First-principles data

r²SCAN+rVV10//rev-vdW-DF2 gives CH<sub>3</sub>CCCCH<sub>3</sub> adsorbed on NiAl(110) exposing both Al and Ni atoms (remark: the same calculation in rev-vdW-DF2 missed its lab check) a formation energy referenced to gas-phase CH<sub>4</sub> and H<sub>2</sub> of 5.81 eV.

r²SCAN+rVV10 predicts that the reaction In (adatom) + Si (top layer) → In (top layer) + Si (adatom) (an adatom's exchange into the top layer) on clean silicon (001) 2×1 surface under an equibiaxial in-plane strain of −3.0% (lateral cell area of 2.22 nm²) has a zero-point energy difference between transition state and initial state of -0.04 eV and a change in zero-point energy on reaction of -0.01 eV.

detailed balance with unit sticking on rev-vdW-DF2 predicts that SiCl<sub>3</sub>F adsorbate on NiSi<sub>2</sub>(111), Si-terminated (remark: this method missed its lab check on binding energies) has a base-10 logarithm of the desorption rate constant in s⁻¹ at 200 °C of 12.5, a base-10 logarithm of the desorption rate constant in s⁻¹ at 300 °C of 13.1 and a base-10 logarithm of the desorption rate constant in s⁻¹ at 400 °C of 13.4.

ωB97M-V//ωB97X-D3(BJ) gives the gas-phase dissociation NbO(NH2)2⁻ → NbO(NH2) + NH2⁻ (remark: not checked against measurements) a D(0 K) of 4.50 eV.

HSE06 ΔSCF on r²SCAN+rVV10 geometries gives a surface O atom (bonded to H and Si, and to Hf of the adsorbate; 0.2 Å below the adsorbate-free surface's top heavy atom) beside the adsorbed product of the step O-Hf(MeCp)2(OMe)* + O3 → O-Hf(MeCp)(OMe)(MeCpO3)* (earlier: Hf(MeCp)2Me(OMe) binds at O-H and loses Me as CH4) on α-cristobalite SiO<sub>2</sub>(101) slab with single (Q3) silanols at a coverage of 4.9 nm⁻² (surface concentration Γ = 0.61 nm⁻²) (remark: its lab check passed, but had no case like this; the product may have lower forms) a BE(O 1s) relative to E<sub>vac</sub> of the surface prior to adsorption (single-line experimental calibration) of 538.96 eV and an O 1s binding energy shift relative to the substrate peak of 1.01 eV.

PBE0-D3(BJ)/SMD//B3LYP-D4 predicts that the aqueous cleavage of the Ga-P bond of Ga(OH)2(H2O)-PH2 (a cluster model of GaP) by acid hydrolysis with H3O⁺ (3 further explicit waters, etchant at 1 mol/L, hydrolysis) (remark: this method missed its lab check; in ωB97M-V/SMD it lies below a neighboring minimum, so is no barrier from that side; includes the metal's uptake of water; the metal may hold too few waters) has a ΔG(isolated reactants → transition state 2) for cleavage of the Ga–P bond at 25 °C of 0.5 kJ mol⁻¹.

optB88-vdW//rev-vdW-DF2 gives MoO2(acac)2 adsorbed on Mo(110) precovered with 24.0 B per nm² (1.75 nm² cell, acac: acetylacetonate) (remark: the same calculation in rev-vdW-DF2 missed its lab check on clean surfaces; a ligand has nearly left the adsorbed molecule; an adsorbed state may be short-lived; the search may have missed a lower arrangement of the layer; it binds differently on the clean surface) a change in E<sub>ads</sub> with respect to the pristine surface (positive = less strongly bound) of 2.80 eV.

PBEsol on r²SCAN geometries predicts that phosphorus on a silicon site at an antiphase domain boundary lying on (110) in silicon carbide (space group #216) (after in-plane rigid-body translation from the ideal configuration, in the +1 charge state) (remark: not checked against measurements; the reference site may not be converged) has an E<sub>seg</sub> at the site nearest the fault plane, negative for binding of -0.682 eV.

HSE06 on r²SCAN geometries predicts that a Zn atom (bonded to 4 O at 1.95 to 2.03 Å) in amorphous indium gallium zinc oxide with an atomic ratio of In:Ga:Zn = 1:3:6 (non-defective cell, melt-quench realization 3) (remark: such values missed their lab check; a learned potential made the glass) has a ⁶⁷Zn quadrupole coupling constant (C_Q) of 16.1 MHz.

HSE06 on r²SCAN geometries predicts that an In atom (neighbours O at 2.06, 2.08, 2.11, 2.11 and 2.25 Å; nearest metal In at 3.20 Å; 5.09 Å from the defect) at an O vacancy (charge +1; the missing O was bonded to 3 In and 1 Ga; nearest metals Ga at 1.9 Å, In at 2.3 Å, In at 2.5 Å, In at 2.8 Å and In at 3.5 Å) in amorphous indium gallium zinc oxide with an atomic ratio of In:Ga:Zn = 10:1:1 (remark: a learned potential made the glass; this form is never the stable one in HSE06) has an atomic s spin population ρ<sub>s</sub> in the PAW sphere of 0.004 electrons, a p-orbital spin population in the atom's PAW sphere of 0.003 electrons and an atomic d spin population ρ<sub>d</sub> within the PAW radius of 0.001 electrons.

ωB97M-V//ωB97X-D3(BJ) predicts that the gas-phase ion-pair formation e⁻ + Ni(CO)3(CNMe) → Ni(CO)2(CNMe)⁻ + CO⁺ + e⁻ (CNMe: methyl isocyanide) (remark: not checked against measurements) has a thermodynamic threshold energy at 0 K of 14.77 eV.

transition-state theory on ωB97M-V//r²SCAN+rVV10 predicts that the reaction Mo(CO)6 → Mo(CO)5* + CO at a full inhibitor layer of isopropanol (bound by iPrOH + OH* → C3H7O* + H2O; 3.6 per nm²), less one molecule per cell, on amorphous Al2O3 with 7.2 OH per nm² (1.11 nm² cell, gas at 10 Pa) (remark: not checked against measurements; one patch of a glass that a learned potential made; the slab has a lower form; with estimated vibrations) has a log10[k(250 °C)/s⁻¹] for the adsorbed precursor state reacting of -2.9.

PBEsol gives a (100) superlattice of rutile TiO2 and HfO2 (5 and 1 cation planes in turn, stress-free, space group P2, the ideal rutile cell's axes) (remark: not checked against measurements; the rutile cell can't hold a distortion that may lower it) a unit-cell edge length a of 4.632 Å, a b-axis length of 4.627 Å, a length of lattice vector c of 3.003 Å, a formula-unit volume of 32.18 Å^3 and a largest deviation of α, β or γ from 90° of 0.1 degrees.

PBE0-D3(BJ) gives the gas-phase reaction InF3(C2H4) → InF3 + C2H4 (remark: this method missed its lab check) a BDE at 298 K of 71.0 kJ mol⁻¹ and an entropy of reaction, ΔS<sub>rxn</sub> (T = 298 K, P = 1 bar) of 110 J/(mol K).

PBEsol on r²SCAN+rVV10 geometries gives a (001)-oriented ferroelectric BaTiO<sub>3</sub> film (P4mm) sandwiched between short-circuited iridium-terminated IrAl(001) electrodes (t<sub>FE</sub> = 17 cation layers, BaO-terminated, IrAl (CsCl type) strained to the FE lattice, sharp interfaces, single domain) (remark: the same calculation in r2SCAN+rVV10 missed its lab check; the electrode is strained by up to 6.2%; carriers spilled into the film in r2SCAN+rVV10, so barriers and fields reflect a pinned band edge, not the interface; includes any change in the interface's bonding) a change in electron Schottky barrier height on polarization reversal (P away from minus toward the electrode) of -0.86 eV.

RPBE on rescaled rev-vdW-DF2 geometries predicts that Cu in place of one Si atom 2.5 Å below the Si-terminated tetragonal WSi2(112) surface (remark: the same calculation in rev-vdW-DF2 missed its lab check on pure metals) has an E<sub>f</sub>(Cu_Si) with respect to solid Cu and Si of 1.24 eV and an energy of the impurity at this site relative to the same kind of site 4.4 Å deep (negative means more stable here) of -0.30 eV.